Crystal  Space group  System  Functional  Remark  Result
In3P2As  I4/mmm  -  HSE  -  DOS within ~0.2 eV of EF 0.403 states/eV per atom
Pt4NiCu3  P4/mmm  +1.5% uniaxial strain along [100]  r²SCAN  -  DOS within ~0.2 eV of EF 0.638 states/eV per atom; spin polarisation in the vicinity of the Fermi level -32.69 %; maximum local spin moment 1.115 Bohr magnetons; elastic strain energy 1.174 meV/atom; longitudinal stress in uniaxial tension (+) or compression (−) 2.132 GPa
Sc4Pd5In  P4/mmm  -  GGA-PBEsol  -  DOS within ~0.2 eV of EF 0.633 states/eV per atom; Voigt–Reuss–Hill shear modulus 41.22 GPa; modulus of elasticity (Hill average) 111.5 GPa; elastic stiffness constant C11 167.4 GPa; elastic stiffness constant C12 106.0 GPa; elastic stiffness constant C13 105.7 GPa
TiCu2Ga  Fm-3m  -  HSE  -  DOS within ~0.2 eV of EF 0.297 states/eV per atom; mean carrier speed at the Fermi energy 7.179 10⁵ m/s
CrCoPd6  P4/mmm  -  HSE  not the ground state  DOS within ~0.2 eV of EF 0.585 states/eV per atom; spin polarisation in the vicinity of the Fermi level -50.75 %; maximum local spin moment 3.597 Bohr magnetons
BaCd2  Cmmm  in the BaAg2 lattice  r²SCAN  -  DOS within ~0.2 eV of EF 0.797 states/eV per atom; mean carrier speed at the Fermi energy 4.768 10⁵ m/s
1T-PdSe2  -  uniaxially strained by +2% along [1-100], zero transverse strain  HSEsol  -  DOS within ~0.2 eV of EF 0.293 states/eV per atom; mean carrier speed at the Fermi energy 5.535 10⁵ m/s; elastic strain energy 3.928 meV/atom; longitudinal stress in uniaxial tension (+) or compression (−) 3.281 GPa
GaSb  I-4m2  -  WC  -  DOS within ~0.2 eV of EF 0.383 states/eV per atom; mean carrier speed at the Fermi energy 12.21 10⁵ m/s
BaMg2La  Fm-3m  -  GGA-PBEsol  -  DOS within ~0.2 eV of EF 1.095 states/eV per atom; mean carrier speed at the Fermi energy 3.221 10⁵ m/s
Hf4Si2CP  P-3m1  -  HSE  -  DOS within ~0.2 eV of EF 0.388 states/eV per atom; Voigt–Reuss–Hill shear modulus 69.10 GPa; modulus of elasticity (Hill average) 180.7 GPa; elastic stiffness constant C11 202.7 GPa; elastic stiffness constant C12 113.1 GPa; elastic stiffness constant C13 135.6 GPa
LuAu2  P6/mmm  +1.2% uniaxial strain along [0001]  r2SCAN+D4  -  DOS within ~0.2 eV of EF 0.565 states/eV per atom; mean carrier speed at the Fermi energy 6.217 10⁵ m/s; elastic strain energy 1.154 meV/atom; longitudinal stress in uniaxial tension (+) or compression (−) 1.382 GPa
Pt2Cu3  R-3m  -  HSE12s  -  DOS within ~0.2 eV of EF 0.320 states/eV per atom
Sr2ZrTaO6  Fm-3m  -0.5% uniaxial strain along [110]  r²SCAN  -  DOS within ~0.2 eV of EF 0.197 states/eV per atom; elastic strain energy 0.202 meV/atom; longitudinal stress in uniaxial tension (+) or compression (−) -0.943 GPa
Ti4NbGa3  I4/mmm  -  DFT-LDA  -  DOS within ~0.2 eV of EF 0.461 states/eV per atom
Fe6InSi  R-3m  -  GGA-PBEsol  -  DOS within ~0.2 eV of EF 0.800 states/eV per atom; spin polarisation in the vicinity of the Fermi level -32.22 %; maximum local spin moment 2.413 Bohr magnetons
HfV3C3Si  R3m  in the HfTa3C3Si lattice  r²SCAN  -  DOS within ~0.2 eV of EF 0.790 states/eV per atom
TaCr8  I4/mmm  -  TPSS  -  DOS within ~0.2 eV of EF 0.625 states/eV per atom
IrO2  P42/mnm  -  r²SCAN  -  DOS within ~0.2 eV of EF 0.473 states/eV per atom
Cd3Be2Se3Te2  R3m  under 4 GPa  HSE  -  DOS within ~0.2 eV of EF 0.103 states/eV per atom
TaW4Cr4  I4/mmm  under 3 GPa  r2SCAN+rVV10  -  DOS within ~0.2 eV of EF 0.491 states/eV per atom
ordered ScNbFeSi0.5Ge1.5  Cm  (100)-plane biaxial strain: -0.75%  GGA-PBEsol  -  DOS within ~0.2 eV of EF 0.699 states/eV per atom; elastic strain energy 1.470 meV/atom; average of the two in-plane principal stresses (tension taken as positive) -2.059 GPa
Ru7Co  Fm-3m  (001)-plane biaxial strain: +1.6%  HSE  -  DOS within ~0.2 eV of EF 0.815 states/eV per atom; elastic strain energy 12.18 meV/atom; average of the two in-plane principal stresses (tension taken as positive) 9.034 GPa
Hf7Ru  I4/mmm  -  LDA (VWN)  -  DOS within ~0.2 eV of EF 1.358 states/eV per atom
BaBiS3  P-1  -  r²SCAN  -  DOS within ~0.2 eV of EF 0.177 states/eV per atom